Simulation summary

- CaScAs (space group P4/nmm): DFT (r2SCAN) resistivity times mean free path, ρλ (along c) 47.40 10⁻¹⁶ Ω m²
- NbTa$_{2}$Si (space group Ama2), +1% (010) biaxial strain, out-of-plane dimension fixed: HSE03+SOC theoretical band gap 0.0 eV
- Al$_{3}$ZnNi$_{4}$ (space group P4/mmm): DFT (PBEsol) energy of formation -0.6 eV/atom
- Mg4CuAl (space group I422): hybrid DFT (HSE06) lowest optical phonon at the zone centre (negative if imaginary) 111.6 cm⁻¹